DFT results

Task: estimate the LAK result for Ge3SiO8 (space group C2/m) (+2% uniaxial strain along [001]).
Answer: electron effective mass 0.31 m_e

Q: What does SCAN give for PtSi (space group P63/mmc)?
A: The density of states within about 0.2 eV of the Fermi level is 0.326 states/eV per atom and the mean Fermi velocity is 9.566 10⁵ m/s.